First-principles data

compound, space group, functional, bulk modulus [GPa]
PdCu7, Fm-3m, EAM (force field), 126
Pb4Se2TeS, Cm, LDA, 55